RbK2TlBr4 (space group P2/m) was studied in RS-DDH+SOC, where its theoretical direct band gap equals 5.766 eV.